With r2SCAN, we obtain for Ca3Zr4As3 (space group No. 139) a ΔE_f of -0.81 eV atom⁻¹.
Calculations on ScVN2 (space group I41/amd) with r2SCAN yield a ΔE_f of -1.68 eV atom⁻¹.
With r2SCAN, we obtain for Nb6Mn6BeSi3As2 (space group No. 174) a ΔE_f of -0.53 eV atom⁻¹.
With r2SCAN, we obtain for InTaO (space group No. 99) a ΔE_f of -1.41 eV atom⁻¹.
Calculations on Au4ZrO4 (space group No. 1) with r2SCAN yield a ΔE_f of -1.25 eV atom⁻¹.
With r2SCAN, we obtain for Sc2Zr2Ta7C9 (space group No. 166) a ΔE_f of -0.82 eV atom⁻¹.
With r²SCAN+rVV10, we obtain for LaLuTe3 (space group Pnma) a ΔE_f of -1.69 eV atom⁻¹.
Calculations on La4AsO2 (space group No. 139) with r²SCAN+rVV10 yield a ΔE_f of -2.15 eV atom⁻¹.
Calculations on NaBrF2 (space group R-3m) with r2SCAN yield a ΔE_f of -1.78 eV atom⁻¹.
Calculations on ScCrTaO7 (space group P21) with r²SCAN+rVV10 yield a ΔE_f of -2.77 eV atom⁻¹.
With r²SCAN+rVV10, we obtain for Tl2HgCd3Te5 (space group No. 8) a ΔE_f of -0.38 eV atom⁻¹.
Calculations on CrV2O6 (space group No. 7) with r²SCAN+U yield a ΔE_f of -2.37 eV atom⁻¹.
Calculations on Mn4Fe10O21 (space group C2/c) with r²SCAN+U yield a ΔE_f of -1.77 eV atom⁻¹.
With r²SCAN+rVV10, we obtain for CdI2-type silicon(IV) sulfide (space group No. 164) a ΔE_f of -0.66 eV atom⁻¹. As measured, SiS2 (Ibam) has a formation enthalpy of -250.6 kJ/mol (298 K).
Calculations on Mg2MoO5 (space group No. 12) with r2SCAN yield a ΔE_f of -2.55 eV atom⁻¹.
With r2SCAN, we obtain for vanadium dioxide fluoride (space group No. 144) a ΔE_f of -2.65 eV atom⁻¹.
Calculations on VCuSi (space group No. 62) with r2SCAN yield a ΔE_f of -0.31 eV atom⁻¹.
Calculations on TiCr4B10 (space group No. 187) with r2SCAN yield a ΔE_f of -0.47 eV atom⁻¹.
Calculations on CaBiFeO4 (space group Pnma) with r²SCAN+U yield a ΔE_f of -2.04 eV atom⁻¹.
Calculations on ScSi3 (space group No. 74) with r2SCAN yield a ΔE_f of -0.22 eV atom⁻¹.
Calculations on TiIr2O6 (space group No. 14) with r2SCAN yield a ΔE_f of -1.70 eV atom⁻¹.
Calculations on Ba2GeSiP4 (space group No. 11) with r2SCAN yield a ΔE_f of -0.61 eV atom⁻¹.
With r²SCAN+rVV10, we obtain for GeTa2Te6 (space group R-3m) a ΔE_f of -0.23 eV atom⁻¹.
With r²SCAN+rVV10, we obtain for NbCo2As3 (space group No. 12) a ΔE_f of -0.29 eV atom⁻¹.